Simulation summary

| Crystal | System | Functional | Remark | on-site IFC along the stiffest principal axis (rest of the lattice fixed) [eV/Å²] | on-site IFC (intermediate axis, other atoms fixed) [eV/Å²] | on-site force constant along the softest direction (all other atoms fixed) [eV/Å²] |
|---|---|---|---|---|---|---|
| corundum (Al₂O₃) | Ge-C pair (GeAl–CAl), charge 0, C3 symmetry, atom: the defect's C, with 3 O and 1 Al as neighbours | DFT (r2SCAN) | - | 34.0 | 22.7 | 22.5 |
| cubic Y₂O₃ | N-Al pair (NO–AlY), charge +4, C1 symmetry, atom: the defect's Al, with 3 O, 1 N and 1 Y as neighbours | DFT (r2SCAN) | - | 37.2 | 25.8 | 22.6 |
| A-La₂O₃ | O-Hf pair (Oᵢ–Hf_La), charge -1, C3 but nearly C3v symmetry, atom: the defect's O, with 1 Hf, 7 O and 3 La as neighbours | DFT (r2SCAN) | the structure may be metastable in r2SCAN | 26.4 | 5.07 | 5.06 |
| 3C-SiC | O-C pair (OC–CSi), 3C polytype, charge +1, C3v symmetry, atom: the defect's O, with 3 Si as neighbours | DFT (r2SCAN) | - | 14.8 | 14.6 | 10.5 |